Relaxed structures from a DFT study of CH2CH(CH2)NH2 adsorbed on Al-terminated NiAl(100)

They can include metastable forms and reference structures, such as a clean host or a free molecule. Learned potentials proposed many of the starting structures, and made any amorphous part.

A slab (Al48C3H7NNi36), relaxed in rev-vdW-DF2 with the first 48 atoms held:
95
Lattice="10.3862 0 0 -3.9947 9.5872 0 0 0 25" pbc="T T F"
Al 1.997 0.4 6
Al 5.992 1.198 6
Al -0.399 1.997 6
Al 3.595 2.796 6
Al 7.59 3.595 6
Al 1.198 4.394 6
Al 5.193 5.193 6
Al -1.198 5.992 6
Al 2.796 6.791 6
Al 6.791 7.59 6
Al 0.399 8.389 6
Al 4.394 9.188 6
Ni 0 0 7.44
Ni 3.995 0.799 7.44
Ni 7.989 1.598 7.44
Ni 1.598 2.397 7.44
Ni 5.593 3.196 7.44
Ni -0.799 3.995 7.44
Ni 3.196 4.794 7.44
Ni 7.19 5.593 7.44
Ni 0.799 6.392 7.44
Ni 4.794 7.19 7.44
Ni -1.598 7.989 7.44
Ni 2.397 8.788 7.44
Al 1.997 0.4 8.881
Al 5.992 1.198 8.881
Al -0.399 1.997 8.881
Al 3.595 2.796 8.881
Al 7.59 3.595 8.881
Al 1.198 4.394 8.881
Al 5.193 5.193 8.881
Al -1.198 5.992 8.881
Al 2.796 6.791 8.881
Al 6.791 7.59 8.881
Al 0.399 8.389 8.881
Al 4.394 9.188 8.881
Ni 0 0 10.321
Ni 3.995 0.799 10.321
Ni 7.989 1.598 10.321
Ni 1.598 2.397 10.321
Ni 5.593 3.196 10.321
Ni -0.799 3.995 10.321
Ni 3.196 4.794 10.321
Ni 7.19 5.593 10.321
Ni 0.799 6.392 10.321
Ni 4.794 7.19 10.321
Ni -1.598 7.989 10.321
Ni 2.397 8.788 10.321
Al 7.61 3.599 11.739
Al -1.206 6.006 11.736
Al 2.011 0.438 11.799
Al 5.98 1.168 11.769
Al -0.367 2.01 11.759
Al 3.593 2.772 11.807
Al 1.207 4.391 11.773
Al 5.158 5.176 11.763
Al 2.801 6.785 11.757
Al 6.794 7.602 11.772
Al 0.387 8.402 11.788
Al 4.382 9.175 11.761
Ni 8.016 1.617 13.135
Ni 7.135 5.571 13.143
Ni 10.368 0.019 13.189
Ni 5.658 3.145 13.18
Ni -0.762 4.007 13.242
Ni 0.797 6.393 13.197
Ni 3.146 4.782 13.307
Ni 4.79 7.174 13.259
Ni -1.596 8.056 13.295
Ni 2.362 8.741 13.284
Ni 4.036 0.728 13.397
Ni 1.586 2.51 13.372
Al -1.301 5.992 14.465
Al 1.945 0.454 14.625
Al 6.083 1.188 14.618
Al -0.438 1.993 14.608
Al 3.673 2.797 14.629
Al 7.618 3.594 14.597
Al 5.228 5.13 14.595
Al 2.834 6.787 14.596
Al 6.767 7.59 14.619
Al 4.401 9.233 14.583
Al 1.133 4.507 14.783
Al 0.39 8.274 14.782
N 2.776 6.784 16.604
C 0.988 5.087 16.744
C 0.486 7.687 16.745
H 3.439 6.074 16.949
H 3.12 7.694 16.945
H -0.056 4.924 17.067
H -0.543 7.452 17.073
C 1.395 6.514 17.157
H 1.589 4.375 17.342
H 0.784 8.573 17.339
H 1.5 6.535 18.259

A slab (Al48C3H7NNi36), relaxed in rev-vdW-DF2 with the first 48 atoms held:
95
Lattice="10.3862 0 0 -3.9947 9.5872 0 0 0 25" pbc="T T F"
Al 1.997 0.4 6
Al 5.992 1.198 6
Al -0.399 1.997 6
Al 3.595 2.796 6
Al 7.59 3.595 6
Al 1.198 4.394 6
Al 5.193 5.193 6
Al -1.198 5.992 6
Al 2.796 6.791 6
Al 6.791 7.59 6
Al 0.399 8.389 6
Al 4.394 9.188 6
Ni 0 0 7.44
Ni 3.995 0.799 7.44
Ni 7.989 1.598 7.44
Ni 1.598 2.397 7.44
Ni 5.593 3.196 7.44
Ni -0.799 3.995 7.44
Ni 3.196 4.794 7.44
Ni 7.19 5.593 7.44
Ni 0.799 6.392 7.44
Ni 4.794 7.19 7.44
Ni -1.598 7.989 7.44
Ni 2.397 8.788 7.44
Al 1.997 0.4 8.881
Al 5.992 1.198 8.881
Al -0.399 1.997 8.881
Al 3.595 2.796 8.881
Al 7.59 3.595 8.881
Al 1.198 4.394 8.881
Al 5.193 5.193 8.881
Al -1.198 5.992 8.881
Al 2.796 6.791 8.881
Al 6.791 7.59 8.881
Al 0.399 8.389 8.881
Al 4.394 9.188 8.881
Ni 0 0 10.321
Ni 3.995 0.799 10.321
Ni 7.989 1.598 10.321
Ni 1.598 2.397 10.321
Ni 5.593 3.196 10.321
Ni -0.799 3.995 10.321
Ni 3.196 4.794 10.321
Ni 7.19 5.593 10.321
Ni 0.799 6.392 10.321
Ni 4.794 7.19 10.321
Ni -1.598 7.989 10.321
Ni 2.397 8.788 10.321
Al 3.61 2.795 11.739
Al 5.187 5.207 11.735
Al 1.988 0.367 11.771
Al 6.022 1.21 11.76
Al -0.406 1.982 11.809
Al 7.598 3.593 11.773
Al 1.157 4.373 11.76
Al -1.191 5.984 11.777
Al 2.798 6.803 11.774
Al 6.783 7.603 11.774
Al 0.394 8.376 11.757
Al 4.41 9.231 11.799
Ni 4.02 0.815 13.141
Ni 3.132 4.766 13.124
Ni 1.657 2.332 13.198
Ni 5.626 3.205 13.232
Ni 7.195 5.59 13.204
Ni 2.393 8.811 13.19
Ni -0.869 3.999 13.324
Ni 0.795 6.374 13.272
Ni 4.794 7.272 13.292
Ni -1.61 7.935 13.281
Ni 7.967 1.719 13.377
Ni -3.96 9.539 13.38
Al 5.072 5.188 14.45
Al 2.083 0.375 14.629
Al 5.951 1.198 14.616
Al -0.34 2.011 14.633
Al 3.622 2.795 14.597
Al 1.23 4.33 14.571
Al 2.781 6.784 14.624
Al 0.421 8.435 14.566
Al 4.346 9.252 14.64
Al -1.122 5.999 14.706
Al 6.801 7.475 14.67
Al 7.504 3.73 14.805
C 7.211 4.363 16.741
C -1.274 6.035 16.723
N 6.813 6.926 16.651
H 5.833 6.756 16.922
H 6.146 4.218 17.013
H -0.622 5.245 17.134
H -0.905 6.995 17.128
C 7.688 5.764 17.167
H 7.105 7.756 17.188
H 7.764 3.662 17.396
H 7.591 5.841 18.269
